DFT results

Formula; Method; Calculated bandgap [eV]; lab value
NaCl-type gallium mononitride; LDA (VWN); 0.39; GaN (2H, P63mc): band gap = 3.44 eV (direct)